KZnSbBr2Cl4 (C2) | HSE06 | Zn-site bond length averaged over the 6 nearest neighbours: 2.538 Å